Relaxed structures from a DFT study of Zr on Si's site in SiC (P63mc)

They can include metastable forms and reference structures, such as a clean host or a free molecule. Learned potentials proposed many of the starting structures, and made any amorphous part.

A periodic cell (C48Si47Zr, charge -2), relaxed in DD-RSH-CAM with forces of up to 0.11 eV/Å left:
96
Lattice="0 0 10.0772 9.2335 5.3309 0 0 10.6619 0" pbc="T T T"
Si 6.158 10.671 -0.001
Si 7.687 13.311 -0.001
C 1.547 2.672 1.889
C 4.621 2.667 1.879
C 0.005 5.33 1.88
C 3.079 5.332 1.887
C 6.147 5.34 1.89
C 1.544 7.995 1.883
C 4.619 8.001 1.88
C 7.697 8 1.884
C 3.089 10.664 1.888
C 6.158 10.663 1.888
C 7.699 13.315 1.89
C 0.026 10.675 2.031
Si 0.01 1.774 2.541
Si 3.078 1.777 2.516
Si 1.541 4.444 2.512
Si 4.615 4.446 2.515
Si 7.707 4.449 2.489
Si 3.085 7.105 2.513
Si 6.152 7.107 2.515
Si 1.542 9.783 2.541
Si 4.62 9.774 2.512
Si 7.696 9.78 2.513
Si 6.159 12.436 2.515
Si 9.231 12.436 2.515
C 3.071 1.773 4.41
C 1.535 4.446 4.406
C 4.604 4.433 4.404
C 7.676 4.433 4.416
C 0 7.107 4.408
C 3.084 7.102 4.402
C 6.155 7.109 4.408
C 9.226 7.123 4.441
C 1.549 9.759 4.441
C 4.619 9.768 4.406
C 7.693 9.782 4.402
C 6.141 12.433 4.404
Si 1.538 2.671 5.039
Si 4.609 2.661 5.035
Si 3.079 5.329 5.035
Si 6.144 5.325 5.024
Si 1.548 7.984 5.031
Si 4.62 7.992 5.038
Si 7.688 8.01 5.031
Si 3.083 10.657 5.039
Si 6.155 10.663 5.035
Si 9.231 10.667 5.037
Si 7.684 13.321 5.024
Si 9.229 15.989 5.054
C 1.54 2.683 6.915
C 4.615 2.664 6.92
C 3.077 5.327 6.917
C 6.132 5.325 6.899
C 1.556 7.973 6.903
C 4.615 7.994 6.925
C 7.683 8.022 6.903
C 3.095 10.654 6.915
C 6.153 10.663 6.917
C 9.231 10.661 6.924
C 7.678 13.309 6.899
C 9.228 5.328 6.993
Si 1.589 0.917 7.541
Si 6.161 3.556 7.546
Si 7.635 6.253 7.521
Si 0 8.815 7.52
Si 0 3.554 7.551
Si 3.084 3.561 7.556
Si 1.547 6.206 7.554
Si 4.609 6.218 7.554
Si 3.079 8.883 7.551
Si 6.148 8.898 7.553
Si 7.69 11.545 7.555
Si 4.628 11.552 7.557
C 7.46 6.373 9.347
C 0.017 8.606 9.347
C 1.747 1.008 9.387
C 0.002 3.551 9.447
C 6.159 3.556 9.434
C 1.564 6.175 9.449
C 3.078 8.888 9.447
C 6.131 8.929 9.449
C 4.658 11.56 9.45
C 3.107 3.584 9.45
C 4.588 6.225 9.454
C 7.686 11.523 9.454
Zr 9.176 5.297 9.928
Si 1.574 2.694 10.073
Si 4.624 2.67 10.063
Si 0.003 5.327 10.066
Si 3.087 5.329 10.076
Si 6.137 5.332 10.076
Si 1.562 7.94 10.063
Si 4.615 8.001 10.066
Si 7.658 8.043 10.063
Si 3.122 10.678 10.072
